Formula  Symmetry  Functional  Result
NaZnAs  P4/nmm  rev-vdW-DF2  magnetic moment per atom 0.00 μ_B/atom
Ti3SiO  Cmcm  DFT (r2SCAN)  density 4.81 g/cm³; decomposition energy (negative if stable) -15 meV per atom; energy of cohesion 5.91 eV per atom; electronic DOS g(E_F) 0.38 per eV per atom
CaPbTeO6  P312  DFT (r2SCAN)  magnetic moment per atom 0.00 μ_B/atom
Lu2TiO5  Ama2  DFT (r2SCAN)  bulk elastic modulus 143 GPa
Tm4Ir7Ge6  Im-3m  DFT (r2SCAN)  ρ_ph(300 K) along the best-conducting direction (r2SCAN) 39.41 μΩ·cm
wurtz-kesterite Cu2ZnSiS4(010) slab  -  DFT (r2SCAN)  surface formation energy 0.37 J/m^2
Fe2Co4GaSi  R-3m  DFT (r2SCAN)  maximum local moment m_max 3.00 μB; J_s 1.44 T; abs(P(E_F)) 100 %; lowest energy among non-FM spin configurations, referenced to FM 181 meV per magnetic atom
NiTiTeO6  P-31c  r2SCAN+U with the gap of HSE06, with independent particles  film k at 248 nm 0.64; film n at 248 nm 2.70
InAsSe3  Cmc2_1  lattice dynamics at Γ (perturbation theory in HSE06+D3, with r2SCAN's k-mesh correction)  lowest zone-center optical phonon frequency 44 cm⁻¹; frequency of the highest optical mode at q = 0 neglecting LO–TO splitting 264 cm⁻¹
Sc2GeTe4  C2/m  hybrid DFT (HSE06)  calculated band gap 1.44 eV
CaV3O8  P2_1/m  r2SCAN+U, with HSE06's ε∞  static dielectric constant κ 26.6
V3B4  Immm  DFT (r2SCAN)  magnetic moment per atom 0.00 μ_B/atom